DFT results

We ran RPBE on N diffusion along the (20-21)[1-210] symmetric tilt grain boundary in hcp Ru (remark: the same calculation in r2SCAN missed its lab check) and found that its migration activation energy Em of the N interstitial along [1-210] is 0.84 eV and its migration activation energy Em of the N interstitial along [10-1-4] is 2.01 eV.